Calculated properties

formula, space group, system, method, remark, result
monoclinic Sr2Pd4BiSb, "C2/c, No. 15", -, r2SCAN+SOC, doubtful: it includes the strain energy of another functional's geometry, E_f -0.71 eV per atom
tetragonal Ti2NbZn, "I4/mmm, No. 139", "(100) surface plane, 3.9 Å thick film", LDA (VWN), doubtful: it includes the strain energy of another functional's geometry, E_surf 2.05 J m⁻²
Hf6NiSi2, P-62m, -, r2SCAN, -, "near-Fermi-level density of states (DOS, window half-width ≈ 0.4 eV) 0.793 states/eV per atom"
Be2Zn2STe3, P-4m2, -, HSE06, -, theoretical largest spacing between adjacent energy levels near the Fermi level 2.207 eV; theoretical occupied-unoccupied gap 2.207 eV
monoclinic Y2AlFeI2, "Cm, No. 8", -, LDA, -, "near-Fermi-level density of states (DOS, window half-width ≈ 0.4 eV) 0.743 states/eV per atom; near-EF spin polarization -15.15 %; highest spin moment of any atom 0.580 μ_B"
monoclinic SrCa2Cu9, "C2/m, No. 12", "(100) surface plane, 12.6 Å thick film", r2SCAN+D3(BJ), -, E_surf 1.29 J m⁻²
monoclinic Nb2VCN2, "Pm, No. 6", "C-site P (P_C) (site 1 of 2), 1 in every 4 substituted", SOGGA11, doubtful: it includes the strain energy of another functional's geometry, substitutional energy 0.83 eV
orthorhombic FrAuSe, "Cmcm, No. 63", "(100) surface plane, 14.6 Å thick film", r2SCAN, -, E_surf 0.16 J m⁻²